Simulation summary

intermediate in the aqueous oxidation of the Si-Si bond of Si(OH)3-SiH3 (a cluster model of silicon) by HO2⁻, no further explicit waters, etchant at 1 mol/L, multistep oxidation; at this point: adduct by B3LYP-D4/C-PCM -> Si-Si bond distance (bond to the leaving group) 2.378 Å
second intermediate in the aqueous cleavage of the Si-Si bond of SiH(OSiH3)(SiH3)-SiH3 (a cluster model of silicon's native oxide) by water, 3 further explicit waters, in pure water, associative path; at this point: adduct by B3LYP-D4/C-PCM -> Si-Si bond distance (bond to the leaving group) 2.359 Å
first transition state in the aqueous cleavage of the Si-Si bond of Si(OSiH3)2(SiH3)-SiH3 (a cluster model of silicon under its native oxide) by HF2⁻, 3 further explicit waters, etchant at 1 mol/L, associative path; at this point: Si-F forms by B3LYP-D4/C-PCM -> Si-Si bond distance (bond to the leaving group) 2.344 Å, magnitude of the imaginary frequency ν‡ 42 1/cm, length of the forming Si–F bond 2.233 Å, forming bond–leaving group bond angle 77 °
intermediate in the aqueous oxidation of the Si-Si bond of SiH2(OH)-Si(SiH3)(GeH3)2 (a cluster model of SiGe) by peracetic acid, 3 further explicit waters, etchant at 1 mol/L, multistep oxidation; at this point: adduct by B3LYP-D4/C-PCM -> Si-Si bond distance (bond to the leaving group) 2.383 Å